Computed values

Formula, Symmetry, Case, Method, Remark, Result
hafnium orthosilicate, I4₁/amd, "complex formed by Y on the Hf site and H at an interstitial site, charge -1, spin 1/2, about C1 symmetry, nucleus: Y with 8 O at 2.22 to 2.41 Å and 1 H at 2.71 Å, part of the defect, 2.71 Å from the atom with the most spin", PBEsol on HSE06 geometries, this charge is never the stable one, spin density integrated over the atom's Voronoi cell -0.003 electrons
beryllium selenide, F-43m, "in shear on (111) along [-1-12], other stresses relaxed", r2SCAN, -, "min. phonon freq. (28% shear strain, small-supercell q-points, excl. Γ acoustic modes, imaginary if < 0) 2.46 THz"
hydrogenated amorphous silicon carbide (SiC:H) with 42% H (modelled as Si40C44H60), -, "reaction Si-H + H2S → Si-SH + H2 of one molecule with one Si-H bond, at one 1.49 Å bond picked for a low product, with the attacked Si bonded to 1 H and 3 C, and the leaving H to 1 Si", PBE0-D3(BJ) on r2SCAN+rVV10 geometries, the glass is a bond-switching model, calculated supercell bandgap at the Γ point prior to insertion of the molecule 4.57 eV; calculated supercell band gap at Γ with the unreacted molecule nearby 4.53 eV; calculated gamma-point energy gap of the simulation cell at the TS geometry 4.34 eV; calculated HOMO–LUMO gap of the product cell at Γ 4.56 eV
zinc(II) selenide, -, "Si on the Se site, neutral, 2 unpaired electrons", r2SCAN, "rough, as its electronic state depends on the k-points", distance of the silicon atom from its nominal lattice position 0.04 Å
amorphous Ga-Zn-O with Ga:Zn = 2:1, -, "Ga atom (bonded to 4 O; 3.39 Å from the defect) at an O vacancy holding two H (charge +2; as one H on metal and a hydroxyl; the missing O was bonded to 2 Ga and 1 Zn; nearest metals Ga at 1.8 Å, Ga at 1.9 Å, Zn at 3.2 Å, Ga at 3.4 Å and Ga at 3.5 Å)", HSE06 on r2SCAN geometries, such values missed their lab check; a learned potential made the glass, ⁷¹Ga quadrupolar coupling constant C_Q 30.1 MHz
gas-phase formation of CrO₂ClI and HCl from CrO₂Cl₂ and HI by protonolysis, -, -, transition-state theory with Eckart tunneling on PBE0-D3(BJ)//ωB97X-D3(BJ), the same calculation in ωB97M-V missed its lab check on rates, log₁₀ of the rate coefficient in cm³ molecule⁻¹ s⁻¹ at 100 °C in the high-pressure limit -22.6; log₁₀ of the rate coefficient in cm³ molecule⁻¹ s⁻¹ at 200 °C in the high-pressure limit -20.6; log₁₀ of the rate coefficient in cm³ molecule⁻¹ s⁻¹ at 300 °C in the high-pressure limit -19.2; log₁₀ of the rate coefficient in cm³ molecule⁻¹ s⁻¹ at 400 °C in the high-pressure limit -18.3
interstitial H in a non-crystalline In-W-Zn mixed oxide (In:W:Zn = 3:1:2 by moles of metal), -, "Fermi level at the conduction band minimum, against ½H2", HSE06, "a learned potential made the glass; the activation energy is too high, to judge by measurements on In-Ga-Zn oxides", "sample-to-sample σ of the lowest-site formation energy plus long-range migration barrier, q = +1 0.05 eV"
"adsorbed CO₂ on CoAl(110) (mixed Al/Co termination, CO precoverage 6.6 nm⁻²)", -, 0.91 nm² cell, rev-vdW-DF2, "the layer rearranges into a higher form than its reference, and a lower one may exist", minimum adsorbate–surface O–Al distance 1.91 Å; minimum adsorbate–surface C–Co distance 1.90 Å; minimum adsorbate–surface C–Al distance 2.37 Å; O-C bond length of the adsorbed species 1.32 Å